Formula	Method	Remark	Result
elementary step CHCHCHC* + * → CCHCHC* + H* on Ru(101̄1)	harmonic transition-state theory on r²SCAN+rVV10//rev-vdW-DF2	the same calculation in rev-vdW-DF2 missed its lab check on barriers	log10 of the forward rate coefficient in s⁻¹ at 200 °C 9.3; log10 of the forward rate coefficient in s⁻¹ at 300 °C 10.1; log10 of the forward rate coefficient in s⁻¹ at 400 °C 10.6; 300 °C reverse rate constant per site at unit coverages, log10(k/s⁻¹) 4.7
elementary step NHNH* + * → NHN* + H* on Cu(111)	harmonic transition-state theory on optB88-vdW//rev-vdW-DF2	the same calculation in rev-vdW-DF2 missed its lab check on barriers	log10 of the forward rate coefficient in s⁻¹ at 200 °C 2.3; log10 of the forward rate coefficient in s⁻¹ at 300 °C 4.2; log10 of the forward rate coefficient in s⁻¹ at 400 °C 5.5; 300 °C reverse rate constant per site at unit coverages, log10(k/s⁻¹) 5.6; log10 γ at 300 °C, γ = reaction probability per gas-surface collision -5.0